Formula; Space group; Case; Method; Result
Sc4PdPt2Ga; R-3m; -0.75% uniaxial strain along [0001]; SevenNet-0 (machine-learned potential); "energy difference ΔE with respect to the unstrained lattice 0.148 meV atom⁻¹; uniaxial stress (tension positive) -0.333 GPa"
half-Heusler ErNiSb; F-43m; +2% biaxial strain in the (110) plane; MACE-MPA-0 (machine-learned potential); "energy difference ΔE with respect to the unstrained lattice 9.877 meV atom⁻¹; mean in-plane stress (negative in compression) 3.617 GPa"
Ga2IBr; C2/m; -2.4% biaxial strain in the (001) plane; rev-vdW-DF2; "energy difference ΔE with respect to the unstrained lattice 6.154 meV atom⁻¹; mean in-plane stress (negative in compression) -1.153 GPa"
h-boron nitride; -; -2.4% uniaxial strain along [1-100]; rev-vdW-DF2; "energy difference ΔE with respect to the unstrained lattice 14.01 meV atom⁻¹; uniaxial stress (tension positive) -20.89 GPa"